Within transition-state theory on optB88-vdW//r²SCAN+rVV10 (no better than guessing on published processes), the initial uptake of MoOCl4 after the inhibitor pyridine (100 Pa; a full layer wherever it stays) on bare TiN(100) against amorphous Al2O3 terminated by 7.2 OH per nm² (precursor supplied at 10 Pa) (remark: r2SCAN+rVV10 missed its lab check on sticking probabilities; first steps on ideal surfaces, not a film's selectivity; one patch of a glass that a learned potential made; the slab has a lower form; this approach missed its lab check on selectivity; uptake on TiN(100) may be too high) is found to have a log10 of the uptake rate on TiN(100) over that on Al2O3 (250 °C) of 0.0 and a log10 of the uptake rate on TiN(100) over that on Al2O3 (400 °C) of 0.0.